PBEsol run on scheelite-type BaMoO4 (I41/a) finished: formation energy = -2.61 eV per atom [observed: formation enthalpy = -1507.5 kJ/mol (298 K)]
r2SCAN run on LiGaMn₂O₆ (R3, #146) finished: formation energy = -2.05 eV per atom
PBEsol run on SrYAuS₃ (P2₁/m, #11) finished: formation energy = -1.61 eV per atom
SG4 run on KAcSeTe (R3m) (remark: doubtful: it includes the strain energy of another functional's geometry) finished: formation energy = -1.55 eV per atom